alpha-calcium fluoride was studied in vdW-DF-cx, where its ωTO(Γ) equals 250 cm⁻¹. Measurements on it find a zone-centre TO phonon of 270 cm⁻¹.